According to PBEsol, V_Mg^{×} (5-fold site) in Mg3MnN3 (Cmcm) (28-atom supercell, referenced to the pure elements) (remark: doubtful: it includes the strain energy of another functional's geometry) has a formation energy of 3.09 eV. At the PET-OMat-S (machine-learned potential) level, V_Zn^{×} (site 2 of 3) in ScAu4Zn3 (P4/mmm) (32-atom supercell, referenced to the pure elements) shows a formation energy of 1.01 eV. At the BLYP+D3 level, a neutral Sn-on-Zn antisite (site 1 of 2) in Zn2SnSiN4 (I-4) (40-atom cell, from the pure elements) (remark: doubtful: it includes the strain energy of another functional's geometry) shows a formation energy of 4.83 eV. At the r²SCAN+SOC level, Si_Te^{×} in a sheet of Si2Te3 (30-atom cell, Si-rich growth conditions) (remark: doubtful: it includes the strain energy of another functional's geometry) shows a formation energy of 1.65 eV.